| formula | case | functional | remark | distance from the attacked Si to the leaving O [Å] | distance from the attacked Si to the molecule's O [Å] | distance from the molecule's O to the transferred H [Å] | distance from the leaving O to the transferred H [Å] |
|---|---|---|---|---|---|---|---|
| a-HfSiO4 | reaction Si-O + H2O → Si-OH + H-O of one molecule with one Si-O bond, in the reactant complex for cleavage of one typical Si–O bond (length 1.62 Å, Si–O–Si angle 133°, Si center bound to 4 O, departing O to 2 Si) | r²SCAN+rVV10 | a learned potential made the glass | 1.64 | 3.54 | 0.97 | 1.88 |